1. RbBrF [I4/mmm]: r2SCAN meta-GGA mean atomic volume 26.7 Å³/atom